Calculated properties

Calculations on $\mathrm{Zn_{Si}}$ in 4H-carborundum (space group P6$_{3}$mc, #186) (4H polytype, charge +1, spin 3/2, on the hexagonal site of Si, about C3v symmetry, nucleus: Si with 4 C at 1.87 to 1.89 Å, 1.87 Å from the atom with the most spin, mean of 3 alike) with DD-PBE0 on HSE06 geometries yield a site spin magnetisation (Voronoi-cell integration) of 0.009 electrons.
Calculations on the ($\mathrm{C_{O}}$ + $\mathrm{F_{O}}$) complex in monoclinic hafnium dioxide (charge 0, spin 1/2, on the O site with 4 Hf at a mean 2.20 Å and the O site with 3 Hf at a mean 2.08 Å, about C1 symmetry, nucleus: Hf with 5 O at 2.02 to 2.27 Å, 1 C at 2.19 Å and 1 F at 2.34 Å, 2.19 Å from the atom with the most spin) with r2SCAN on HSE06 geometries (remark: this charge is never the stable one) yield a site spin magnetisation (Voronoi-cell integration) of 0.027 electrons.